Simulation summary

Compound	Symmetry	System	Theory	Remark	Result
Hf2P3I3	Pm	Se substituting for I (next to 4 Hf), 16.7% Se	PBE+D3(BJ)	doubtful	c lattice constant 9.221 Å
tetragonal HgMnTe2	P-4m2	Al at the Hg position (AlHg), substituted fraction x = 1/8	HSEsol	-	total magnetization of the cell 1 μB; maximum local spin moment 4.391 μB